Calculated properties

We ran r2SCAN+rVV10 on Al1 Co2 Rh3 S8 (R3m) and found that its enthalpy of formation is -0.7 eV/atom.

We ran r2SCAN meta-GGA on Be1 I12 Zr6 (R3̄) and found that its enthalpy of formation is -1.1 eV/atom.

When ordered GeSe₀.₂₅S₁.₇₅ (C2/c) is calculated with optB86b-vdW, the enthalpy of formation is -0.3 eV/atom.

We ran r2SCAN+rVV10 on Bi7 Ga2 O11 (Cc) and found that its enthalpy of formation is -1.3 eV/atom.

We ran r2SCAN meta-GGA on Co3 Li1 Ni4 Si14 (C2/m) and found that its enthalpy of formation is -0.4 eV/atom.

When Mg1 O6 Sn2 W1 (R3) is calculated with r2SCAN meta-GGA, the enthalpy of formation is -2.1 eV/atom.

We ran r2SCANh on C1 Ga1 Mg1 N3 (P3m1) and found that its enthalpy of formation is -0.5 eV/atom.

We ran HSEsol on Au3 Sb3 Sc2 (Imm2) and found that its enthalpy of formation is -0.7 eV/atom.

We ran r2SCAN meta-GGA on Ga1 Ni1 Si1 (F4̄3m) and found that its enthalpy of formation is -0.4 eV/atom.

We ran DFT (PBEsol) on Ca1 Hf1 N3 Zr1 (C2/m) and found that its enthalpy of formation is -1.8 eV/atom.

When As4 In3 Li1 Mg1 (P4̄m2) is calculated with r2SCAN+rVV10, the enthalpy of formation is -0.5 eV/atom.

When Ba1 Ga2 O4 (P6₃) is calculated with r2SCAN meta-GGA, the enthalpy of formation is -2.4 eV/atom.

We ran HSE06+D3 on O6 Sn5 (P2₁/c) and found that its enthalpy of formation is -1.4 eV/atom.

We ran HSE06 hybrid DFT on Zn2BeSe2Br2 (P-4m2) and found that its enthalpy of formation is -1.0 eV/atom.

When B1 La1 Pt2 (P6₂22) is calculated with r2SCAN meta-GGA, the enthalpy of formation is -1.0 eV/atom.

We ran r2SCAN meta-GGA on Al1 N5 P2 Zn1 (Cm) and found that its enthalpy of formation is -0.7 eV/atom.

We ran r2SCAN+rVV10 on Al1 Se2 Tl1 (I4/mcm) and found that its enthalpy of formation is -0.9 eV/atom.

When Ge1 P1 Sb1 Se1 (R3m) is calculated with r2SCAN+rVV10, the enthalpy of formation is -0.1 eV/atom.

We ran r2SCAN meta-GGA on Au2 O6 Pt1 (Pnnm) and found that its enthalpy of formation is -0.1 eV/atom.

When ordered PtHg₀.₂₅Zn₀.₇₅ (P4/nmm) is calculated with r2SCAN meta-GGA, the enthalpy of formation is -0.5 eV/atom.

When Y2SnTe4 (P4/mmm) is calculated with r2SCAN+rVV10, the enthalpy of formation is -1.1 eV/atom.

We ran r2SCAN meta-GGA on Al1 As1 Be4 Se4 (R3m) and found that its enthalpy of formation is -0.8 eV/atom.

We ran r2SCAN meta-GGA on In4 O1 (P3̄m1) and found that its enthalpy of formation is -0.6 eV/atom.

When F2 N3 Ru1 (P1̄) is calculated with r2SCAN+rVV10, the enthalpy of formation is -0.9 eV/atom.

We ran r2SCAN meta-GGA on SrNd2B15H2 (I4/mmm) and found that its enthalpy of formation is -0.5 eV/atom.

We ran r2SCAN+D4 on W2Si3As3S4 (P-3) and found that its enthalpy of formation is -0.5 eV/atom.

We ran r2SCAN meta-GGA on BaNi4F12 (I4/mmm) and found that its enthalpy of formation is -2.4 eV/atom.

When Br1 F25 Ge1 In4 P4 (P1) is calculated with r2SCAN meta-GGA, the enthalpy of formation is -2.5 eV/atom.

We ran r2SCAN meta-GGA on Al1 N4 Ti3 (Pm3̄m) and found that its enthalpy of formation is -1.7 eV/atom.

We ran r2SCAN+rVV10 on Be3 Mg1 S4 (Pmn2₁) and found that its enthalpy of formation is -1.3 eV/atom.

When Pd5 Zn2 (I4/mmm) is calculated with DFT-LDA, the enthalpy of formation is -0.4 eV/atom.

We ran r2SCAN meta-GGA on SrRh2Bi2 (P21/m) and found that its enthalpy of formation is -0.5 eV/atom.